Computed values

Within DFT-r2SCAN, PuAu5 (P6/mmm) is found to have a magnetic moment of 1.0 Bohr magnetons per atom.
TiVPtTe6 (Cm) was studied in vdW-DF-cx, where its magnetic moment equals 0.2 Bohr magnetons per atom.
Within DFT-r2SCAN, ErZrCo2 (Fm-3m) (+3% biaxial strain in the (110) plane) (remark: doubtful: the run may have ended in a false, metastable or unconverged electronic or spin state) is found to have a magnetic moment of 1.1 Bohr magnetons per atom.
Within DFT-PBEsol, KSmTe2 (R-3m) is found to have a magnetic moment of 1.3 Bohr magnetons per atom.
Within DFT-r2SCAN, ScCr5 (C2/m) (at the lattice parameters of ScMo5) (remark: doubtful) is found to have a magnetic moment of 0.6 Bohr magnetons per atom.
Within r²SCAN+rVV10, Co3Sn2AgIn2 (R3m) is found to have a magnetic moment of 0.4 Bohr magnetons per atom.
Within OFR2, MgVN2 (P63/mmc) is found to have a magnetic moment of 0.2 Bohr magnetons per atom.
Within DFT-PBEsol, infinite-layer CaFeO2 (P4/mmm) is found to have a magnetic moment of 0.7 Bohr magnetons per atom.